Q: What does DFT (r2SCAN) give for FrRb2PtO4 [Immm]?
A: The electron effective mass for density of states calculations is 18 m0, the conduction band effective density of states Nc at 300 K is 2e+21 cm^-3, the energy of the next same-spin conduction band above the lowest conduction band is 0.00 eV, the hole mass is 23 m0, the density of states effective mass of holes is 18 m0 and the effective density of states for holes at T = 300 K is 1.9e+21 cm^-3.

Q: What does DFT (r2SCAN) give for NaBC4N4 [Fd-3m]?
A: The electron effective mass for density of states calculations is 7.6 m0, the conduction band effective density of states Nc at 300 K is 5.3e+20 cm^-3, the energy of the next conduction band above the lowest one is 0.00 eV, the hole mass is 30 m0, the density of states effective mass of holes is 44 m0 and the effective density of states for holes at T = 300 K is 7.2e+21 cm^-3.

Task: estimate the DFT (r2SCAN) result for K3Mg2PaS6 [C2/m].
Answer: electron effective mass for density of states calculations 25 m0, conduction band effective density of states Nc at 300 K 3.2e+21 cm^-3, energy of the next conduction band above the lowest one 0.18 eV, hole mass 1.7 m0, density of states effective mass of holes 3.4 m0 and effective density of states for holes at T = 300 K 1.6e+20 cm^-3

Q: What does DFT (r2SCAN) give for LiBiF6 [R-3]?
A: The electron effective mass for density of states calculations is 1.3 m0, the conduction band effective density of states Nc at 300 K is 3.8e+19 cm^-3, the hole mass is 12 m0, the density of states effective mass of holes is 33 m0, the effective density of states for holes at T = 300 K is 4.8e+21 cm^-3 and the splitting of the top two valence bands is 0.00 eV.